{"compound": "AlOs", "space_group": "Pm-3m", "system": "Zr impurity, rich limits set by the pure elements or spontaneous vacancies, ignoring other compounds", "method": "optB86b-vdW on r2SCAN geometries", "remark": "the same calculation in r2SCAN missed its lab check; this route is in doubt", "Q (V_Os mechanism, equilibrium, Os-rich, from the most stable site) [eV]": 5.17, "activation energy for Al-vacancy-mediated diffusion at equilibrium under Os-rich conditions, referenced to the most stable site [eV]": 5.86, "activation energy for Os-vacancy-mediated diffusion at equilibrium under Al-rich conditions, referenced to the most stable site [eV]": 3.37, "Q (V_Al mechanism, equilibrium, Al-rich, from the most stable site) [eV]": 7.00}